DFT results

In the lab, CSi (phase not stated) shows a formation enthalpy of -65.3 kJ/mol (298 K).
Q: What does MACE-MPA-0 (machine-learned potential) give for 24R-CSi in R3m?
A: The E_f is -0.28 eV/atom.

Q: What does MACE-MPA-0 (machine-learned potential) give for Al4AsP3 in R3m?
A: The E_f is -0.59 eV/atom.